Computed values

a-InGaZnO4 obtained at a quenching rate of 270 K ps⁻¹, In atom (neighbours O at 2.05, 2.10, 2.10, 2.18 and 2.35 Å; H at 2.30 Å; nearest metal Zn at 3.15 Å; 2.3 Å from the defect) at interstitial H (charge 0; as H on metal; nearest metals Zn at 1.8 Å, Zn at 2.0 Å, In at 2.3 Å, Ga at 2.7 Å and Ga at 3.1 Å) by DFT-r2SCAN (remark: a learned potential made the glass; this form is never the stable one in HSE06) -> net s spin on the atom (in its PAW sphere) -0.004 electrons, net p spin on the atom (in its PAW sphere) -0.004 electrons, net d spin on the atom (in its PAW sphere) 0.001 electrons
bare Si(100), with buckled dimers (p(2×2)), Al atom (in CH3AlCl; bonded to C and Cl, and to 2 Si of the surface) of reacted AlMe2Cl (split into CH3AlCl (on Si) and CH3 (on Si)), coverage 0.85 per nm² by PBEsol ΔSCF on r²SCAN+rVV10 geometries (remark: not checked against measurements; other products may be lower) -> core-level Al 2p3/2 binding-energy shift (relative to Al bonded to 2 C and Cl in gaseous AlMe2Cl) -2.57 eV
amorphous HfO2 film surface with an areal OH density of 6.7/nm², tetrakis(ethylmethylamido)hafnium adsorbed on a full inhibitor layer of butanethiol (bound by BuSH + OH* → C4H9S* + H2O; 3.3 per nm²), less one molecule per cell,, 1.19 nm² cell by r²SCAN+rVV10 (remark: one patch of a glass that a learned potential made) -> shortest distance from the molecule's N to the surface's H 1.91 Å, height of the precursor's Hf above the undisturbed layer's top heavy atom 1.7 Å, net Bader charge of the adsorbed molecule 0.05 e
bare Ru(0001), tetrakis(dimethylamido)hafnium adsorbed on a full inhibitor layer of trimethylamine (bound by NMe3 → C3H8N* + ½ H2; 3.2 per nm²), less one molecule per cell,, 1.57 nm² cell by transition-state theory on r²SCAN+rVV10 (remark: not checked against measurements; with estimated vibrations) -> Arrhenius activation energy of molecular desorption (250 °C) 0.97 eV, log10 of the prefactor of molecular desorption in s⁻¹ (250 °C) 19.1, log10 of the rate constant of molecular desorption in s⁻¹ (150 °C) 7.5, log10 of the rate constant of molecular desorption in s⁻¹ (250 °C) 9.7, log10 of the rate constant of molecular desorption in s⁻¹ (350 °C) 11.2
RuF5(a) + H(a) → RuF4(a) + HF(a) on RuAl(100) (Al-terminated) by optB88-vdW//rev-vdW-DF2 (remark: this method puts whole depositions too far uphill) -> reaction energy (each species adsorbed separately) 0.21 eV
Mo (molybdenum) (Im-3m), in shear on (001) along [100], other stresses relaxed by DFT-r2SCAN -> stiffness of the softest long-wavelength acoustic wave (at 24.5% shear strain) 15.3 GPa
pristine Cu(111), reaction SiH2I2 → SiH2I* + I* at a full inhibitor layer of aniline (bound by aniline → C6H6N* + ½ H2; 5.4 per nm²), less one molecule per cell,, 1.48 nm² cell by r²SCAN+rVV10 -> reacting Si-I distance at the transition state 2.57 Å, reacting Si-Cu distance at the transition state 2.77 Å, reacting I-Cu distance at the transition state 2.71 Å
I-atom loss on electron ionization of gaseous BBrI (products: BBr⁺ + I + 2 e⁻) by CCSD(T)//ωB97X-D3(BJ) (remark: not checked against measurements) -> thermochemical threshold energy at 0 K 11.53 eV
isolated neutral S–Ge diatomic system, lowest electronic state found, relative to the separate atoms by scalar-relativistic PBE0 (remark: not checked against measurements) -> interaction energy (0.2 Å apart) 9643.6 eV, interaction energy (0.25 Å apart) 5990.2 eV, interaction energy (0.3 Å apart) 3867.4 eV, interaction energy (0.35 Å apart) 2611.9 eV, interaction energy (0.4 Å apart) 1842.6 eV, interaction energy (0.45 Å apart) 1349.8 eV
amorphous SiO2 film surface with an areal OH density of 4.1/nm², reaction [C2H2N3]* + MoO2Cl2 → Cl* + [C2H2N3]MoO2Cl at a full inhibitor layer of 1,2,4-triazole (bound by triazole + OH* → C2H2N3* + H2O; 3.4 per nm²), 1.45 nm² cell, gas at 10 Pa by transition-state theory on optB88-vdW//r²SCAN+rVV10 (remark: not checked against measurements; from a constrained structure, not a true saddle; one patch of a glass that a learned potential made; the slab has a lower form; with estimated vibrations) -> log10 of the net rate per site in s⁻¹, ignoring competing reactions (250 °C) -7.3, log10 of the net rate per site in s⁻¹, ignoring competing reactions (400 °C) -5.8, log10 of the net rate per site in s⁻¹, ignoring competing reactions (550 °C) -4.7
Ge (germanium), (V_{Ge} + O_{i}) complex, at the measured lattice, charge -1, spin 1/2, about Cs symmetry, nucleus: Ge with 4 Ge at 2.45 to 2.48 Å, 6.5 Å from the atom with the most spin by PBEsol on HSE06 geometries (remark: probably depends on the cell's size; sensitive to the k-mesh; the isotropic part lacks core polarization) -> isotropic ⁷³Ge hyperfine coupling a -12.0 MHz, axial ⁷³Ge hyperfine coupling b (A∥ = a + 2b) -0.30 MHz
(001)-oriented polar orthorhombic Hf0.5Zr0.5O2 (space group Pca2_1) between short-circuited zirconium-terminated ZrN(111) electrodes, 8 cation planes thick, ordered alloy, rock-salt ZrN strained to fit the film, abrupt single-domain model, polarization counted from cubic fluorite by r²SCAN+rVV10 (remark: not checked against measurements; the electrode is strained by up to 6.7%) -> out-of-plane strain in the film's middle (relative to the bulk at the same in-plane lattice) 0.2 %